First-principles data

* baddeleyite-type HfO₂, interstitial W atom, charge +1, spin 1/2, about C1 symmetry, nucleus: W with 6 O at 2.09 to 2.21 Å and 4 Hf at 2.59 to 2.84 Å, part of the defect and with the most spin: DD-PBE0 on HSE06 geometries (remark: transition-metal guests' couplings missed their lab check; much of the isotropic part may be the PAW potential's error; the PAW potential made test molecules' isotropic parts too large; the orbital term is left out, and may be large; the isotropic part lacks core polarization) isotropic hyperfine parameter a for ¹⁸³W 229 MHz